Relaxed structures from a DFT study of a free-standing (111) film of 5 cation layers cut from polar orthorhombic (Pca21) HfO2; polar axis c, with 5 H2O taken up on each face per 45 Å² cell

They can include metastable forms, forms that only their symmetry keeps from distorting, and reference structures, such as a clean host or a free molecule. Many lattices were held, and may come from another functional. Learned potentials proposed many of the starting structures, and made any amorphous part.

A film (20 H, 20 Hf and 50 O atoms), relaxed in r2SCAN+rVV10:
90
Lattice="7.1084 0 0 3.5377 6.319 0 0 0 34" pbc="T T F"
H 0.779 1.165 6.981
O 7.171 0.555 7.193
H 6.469 1.139 7.56
H 3.498 5.015 7.906
H 4.566 2.422 8.448
H 2.36 3.274 8.495
O 3.522 4.295 8.55
O 5.465 2.089 8.625
H 7.895 3.224 8.553
H 5.928 4.976 8.626
O 1.57 2.65 8.671
H 5.945 2.986 8.754
H 0.772 0.336 8.877
H 8.501 5.789 8.9
O 6.585 4.373 8.991
O 1.09 0.116 9.775
O 8.722 5.84 9.835
O 3.62 2.556 10.361
Hf 3.48 4.72 10.623
Hf 1.832 1.752 10.877
O 6.939 2.489 10.874
Hf 5.239 1.417 10.96
Hf 7.113 4.596 11.039
O 3.369 0.276 11.529
O 8.961 3.805 11.547
O 5.15 4.443 11.659
O 6.451 0.003 11.945
O 4.71 2.006 12.837
O 1.585 1.498 12.864
O 7.17 4.554 13.181
Hf 3.447 0.469 13.706
Hf 5.339 3.696 13.812
O 3.365 4.432 13.816
Hf 7.091 0.24 13.933
Hf 8.769 3.366 13.924
O 6.905 2.264 14.486
O 5.381 5.753 14.505
O 5.147 0.047 14.645
O 2.896 2.021 14.96
O 5.109 3.464 15.827
O 8.201 3.998 15.772
O 7.17 0.216 16.118
Hf 6.978 2.439 16.645
O 3.357 0.098 16.77
Hf 8.883 5.67 16.777
Hf 3.548 2.235 16.94
Hf 5.186 5.342 16.868
O 3.319 4.249 17.449
O 5.391 1.402 17.477
O 1.574 2.039 17.597
O 6.43 4.001 17.911
O 4.596 5.978 18.721
O 8.658 5.448 18.804
O 3.603 2.216 19.084
Hf 3.4 4.438 19.647
Hf 1.764 1.338 19.687
O 6.89 2.075 19.716
Hf 5.186 1.011 19.849
Hf 7.074 4.197 19.881
O 6.824 6.227 20.323
O 8.909 3.371 20.434
O 5.12 4.007 20.565
O 9.945 5.995 20.923
O 1.55 1.094 21.718
O 4.533 1.646 21.678
O 7.178 4.27 22.066
Hf 3.318 0.068 22.462
Hf 5.268 3.339 22.709
O 3.24 4.058 22.7
Hf 8.661 2.933 22.764
Hf 10.589 6.235 22.909
O 6.797 1.962 23.181
O 5.291 5.371 23.27
O 8.564 6.106 23.596
O 2.721 1.531 23.873
H 8.473 5.291 24.176
H 3.445 1.976 24.391
O 4.764 2.92 24.68
O 8.359 3.772 24.697
H 5.416 2.324 25.086
O 3.595 6.125 25.127
H 9.197 3.803 25.179
H 4.434 5.778 25.541
H 6.938 0.618 25.638
H 7.475 2.769 25.726
H 5.314 4.148 25.692
H 6.474 5.144 25.885
O 6.955 2.148 26.302
O 5.625 4.896 26.267
H 6.596 2.68 27.019

A film (20 H, 20 Hf and 50 O atoms), relaxed in r2SCAN+rVV10:
90
Lattice="7.1084 0 0 3.5377 6.319 0 0 0 34.8" pbc="T T F"
H 7.463 1.251 7.011
O 7.283 0.92 7.895
H 0.804 1.4 8.475
H 5.868 1.593 8.719
H 3.699 5.059 8.758
H 4.645 2.566 9.164
H 2.339 3.335 9.246
O 3.701 4.276 9.325
O 5.14 1.745 9.359
H 7.856 3.417 9.426
O 8.627 2.792 9.456
H 5.774 4.231 9.46
H 8.446 5.825 9.712
O 6.591 4.653 9.761
H 5.33 6.034 10.026
O 1.088 0.147 10.551
O 8.747 5.765 10.625
O 3.604 2.585 11.164
Hf 3.481 4.724 11.422
O 6.913 2.491 11.574
Hf 5.219 1.392 11.701
Hf 1.816 1.771 11.662
Hf 7.11 4.589 11.811
O 3.375 0.282 12.287
O 8.95 3.812 12.36
O 5.155 4.438 12.441
O 6.475 0.025 12.704
O 1.58 1.505 13.637
O 4.727 2 13.597
O 7.161 4.561 13.961
Hf 3.451 0.475 14.472
Hf 5.336 3.695 14.581
O 3.367 4.443 14.582
Hf 7.094 0.25 14.707
Hf 8.768 3.38 14.696
O 6.908 2.272 15.262
O 5.381 5.764 15.277
O 5.149 0.048 15.411
O 2.907 2.032 15.722
O 8.205 4.007 16.547
O 5.11 3.474 16.599
O 7.168 0.226 16.889
Hf 6.978 2.45 17.419
O 3.358 0.109 17.537
Hf 8.883 5.68 17.548
Hf 5.187 5.353 17.637
Hf 3.549 2.246 17.708
O 5.39 1.413 18.248
O 3.32 4.26 18.22
O 1.576 2.047 18.366
O 6.431 4.014 18.682
O 4.597 5.989 19.491
O 8.658 5.46 19.575
O 3.603 2.227 19.853
Hf 3.401 4.449 20.417
Hf 1.765 1.349 20.457
O 6.89 2.087 20.484
Hf 5.186 1.023 20.619
Hf 7.074 4.209 20.654
O 6.824 6.239 21.094
O 8.91 3.383 21.204
O 5.12 4.018 21.336
O 9.946 6.007 21.693
O 4.534 1.657 22.449
O 1.549 1.107 22.489
O 7.178 4.282 22.838
Hf 3.318 0.08 23.233
Hf 8.661 2.945 23.536
Hf 5.267 3.351 23.481
O 3.24 4.069 23.472
Hf 10.588 6.247 23.679
O 6.797 1.974 23.954
O 5.291 5.383 24.039
O 8.563 6.118 24.365
O 2.721 1.542 24.645
H 8.473 5.303 24.947
H 3.445 1.988 25.163
O 4.764 2.933 25.453
O 8.36 3.785 25.47
H 5.416 2.338 25.858
O 3.594 6.139 25.896
H 9.198 3.816 25.952
H 4.434 5.793 26.31
H 6.936 0.632 26.407
H 7.475 2.782 26.499
H 5.313 4.163 26.461
H 6.474 5.159 26.653
O 5.624 4.912 27.035
O 6.954 2.162 27.075
H 6.594 2.695 27.789

A film (20 H, 20 Hf and 50 O atoms), relaxed in r2SCAN+rVV10:
90
Lattice="7.1084 0 0 3.5377 6.319 0 0 0 33.2" pbc="T T F"
H 0.785 1.187 6.982
O 7.178 0.577 7.198
H 6.477 1.161 7.565
H 3.504 5.037 7.906
H 4.573 2.441 8.451
H 2.365 3.297 8.497
O 3.528 4.316 8.549
O 5.472 2.11 8.628
H 7.9 3.247 8.556
H 5.932 4.997 8.63
O 1.576 2.673 8.674
H 5.951 3.008 8.757
H 0.778 0.357 8.878
H 8.504 5.809 8.903
O 6.589 4.394 8.994
O 1.096 0.137 9.776
O 8.728 5.86 9.837
O 3.626 2.577 10.362
Hf 3.486 4.74 10.623
Hf 1.839 1.773 10.878
O 6.945 2.51 10.877
Hf 5.245 1.438 10.962
Hf 7.119 4.617 11.041
O 3.375 0.297 11.53
O 8.968 3.826 11.55
O 5.156 4.463 11.66
O 6.456 0.024 11.945
O 4.715 2.027 12.838
O 1.59 1.519 12.864
O 7.174 4.575 13.183
Hf 3.451 0.49 13.706
Hf 5.344 3.717 13.814
O 3.37 4.453 13.817
Hf 7.095 0.261 13.932
Hf 8.774 3.387 13.923
O 6.909 2.285 14.485
O 5.385 5.775 14.505
O 5.152 0.068 14.644
O 2.901 2.043 14.959
O 5.113 3.487 15.828
O 8.206 4.019 15.772
O 7.173 0.238 16.118
Hf 6.982 2.459 16.643
O 3.361 0.12 16.765
Hf 8.886 5.692 16.774
Hf 3.55 2.257 16.939
Hf 5.189 5.366 16.87
O 3.322 4.271 17.45
O 5.393 1.426 17.476
O 1.577 2.057 17.597
O 6.436 4.023 17.909
O 4.604 5.999 18.724
O 8.661 5.478 18.8
O 3.606 2.235 19.084
Hf 3.403 4.459 19.647
Hf 1.765 1.365 19.694
O 6.891 2.095 19.714
Hf 5.187 1.035 19.844
Hf 7.077 4.219 19.875
O 6.824 6.246 20.324
O 8.906 3.399 20.409
O 5.124 4.021 20.569
O 9.951 6.02 20.916
O 1.571 1.142 21.732
O 4.533 1.663 21.682
O 7.193 4.288 22.068
Hf 3.327 0.086 22.453
Hf 5.278 3.359 22.7
O 3.223 4.069 22.678
Hf 8.653 2.956 22.801
Hf 10.573 6.248 22.906
O 6.776 1.969 23.166
O 5.285 5.395 23.217
O 8.562 6.116 23.612
O 2.758 1.544 23.918
H 8.465 5.297 24.186
H 3.504 2.025 24.374
O 4.772 3.032 24.694
O 8.283 3.783 24.711
H 4.349 3.796 25.103
O 3.646 6.048 25.104
H 9.031 3.807 25.318
H 4.57 5.88 25.427
H 2.965 0.152 25.538
H 6.904 0.573 25.617
H 6.696 4.963 25.75
H 5.846 2.268 25.757
H 7.334 2.483 25.797
O 6.162 5.718 26.041
O 6.652 1.929 26.218
